DFT results

PBEsol gives a (001) film of Ni4Au2Si7 (about 8 Å thick, with Co for the outermost Ni) an average nearest-neighbor distance ⟨dNN⟩ of 2.292 Å, a thickness between the outermost atoms of 6.002 Å and a dNN between a substituted site and the rest of the film of 2.220 Å.

r2SCAN predicts that the (010) surface of WInO4 (Cmmm) (10.5 Å film) has an average nearest-neighbor distance ⟨dNN⟩ of 1.987 Å, a slab thickness d between the centres of the outermost atoms of 9.671 Å and a smallest interatomic separation of 1.906 Å.

PBEsol predicts that a (010) film of Co2LaZn5 (thickness: approx. 7 Å, indexing: ordered cell, substitution: Cd for outermost Zn) has an average nearest-neighbor distance ⟨dNN⟩ of 2.509 Å, a thickness between the outermost atoms of 6.796 Å and a dNN between a substituted site and the rest of the film of 2.641 Å.

r2SCAN gives the cubic IrTiV2(110) surface (F-43m) (6.4-Å-thick slab) an average nearest-neighbor distance ⟨dNN⟩ of 2.548 Å, a slab thickness d between the centres of the outermost atoms of 4.468 Å and a smallest interatomic separation of 2.505 Å.

PBEsol predicts that a (001) film of Sc5Si2Te2 (thickness: approx. 11 Å, indexing: ordered cell, substitution: Y for outermost Sc) has an average nearest-neighbor distance ⟨dNN⟩ of 2.723 Å, a thickness between the outermost atoms of 9.855 Å and a dNN between a substituted site and the rest of the film of 2.724 Å.

PBEsol predicts that a (100) film of Mo4Zr (approximately 7 Å thick, {210} in cubic notation, with chromium replacing the outermost molybdenum) has an average nearest-neighbor distance ⟨dNN⟩ of 2.554 Å, a thickness between the outermost atoms of 5.317 Å and a dNN between a substituted site and the rest of the film of 2.420 Å.

PBEsol gives a (001) film of VP4 (vanadium tetraphosphide) (thickness of about 8 Å, with substitution of the outermost P by As) an average nearest-neighbor distance ⟨dNN⟩ of 2.228 Å, a thickness between the outermost atoms of 6.929 Å and a dNN between a substituted site and the rest of the film of 2.322 Å.

PBEsol gives the rhombohedral Al3CoCu(11-20) surface (R3m) (8.2-Å-thick slab) an average nearest-neighbor distance ⟨dNN⟩ of 2.452 Å, a slab thickness d between the centres of the outermost atoms of 7.047 Å and a smallest interatomic separation of 2.272 Å.

r2SCAN gives the orthorhombic O3PdRa2(100) surface (Immm) (7.9-Å-thick slab) an average nearest-neighbor distance ⟨dNN⟩ of 2.213 Å, a slab thickness d between the centres of the outermost atoms of 6.334 Å and a smallest interatomic separation of 2.069 Å.

r2SCAN gives the tetragonal BaCo2N2(101) surface (I4/mcm) (5.0-Å-thick slab) an average nearest-neighbor distance ⟨dNN⟩ of 1.957 Å, a slab thickness d between the centres of the outermost atoms of 2.996 Å and a smallest interatomic separation of 1.670 Å.

r2SCAN gives the tetragonal Co4Ge6Mg(001) surface (I-42m) (8.6-Å-thick slab) an average nearest-neighbor distance ⟨dNN⟩ of 2.352 Å, a slab thickness d between the centres of the outermost atoms of 8.126 Å and a smallest interatomic separation of 2.251 Å.

r2SCAN predicts that the triclinic AuI7Pb2(100) surface (P-1) (12.9-Å-thick slab) has an average nearest-neighbor distance ⟨dNN⟩ of 2.864 Å, a slab thickness d between the centres of the outermost atoms of 12.04 Å and a smallest interatomic separation of 2.649 Å.

PBEsol gives the (110) surface of Pt2NiAg (P4/mmm) (5.8 Å film) an average nearest-neighbor distance ⟨dNN⟩ of 2.587 Å, a slab thickness d between the centres of the outermost atoms of 4.158 Å and a smallest interatomic separation of 2.500 Å.

r2SCAN predicts that the cubic BaGeIr(001) surface (P213) (6.7-Å-thick slab) has an average nearest-neighbor distance ⟨dNN⟩ of 2.567 Å, a slab thickness d between the centres of the outermost atoms of 5.567 Å and a smallest interatomic separation of 2.314 Å.

r2SCAN gives the hexagonal Ba3Sr(11-20) surface (P-6m2) (6.4-Å-thick slab) an average nearest-neighbor distance ⟨dNN⟩ of 4.337 Å, a slab thickness d between the centres of the outermost atoms of 4.767 Å and a smallest interatomic separation of 4.263 Å.

HSE06 predicts that the tetragonal Be3O4Zn(100) surface (I-42m) (8.0-Å-thick slab) has an average nearest-neighbor distance ⟨dNN⟩ of 1.604 Å, a slab thickness d between the centres of the outermost atoms of 7.760 Å and a smallest interatomic separation of 1.466 Å.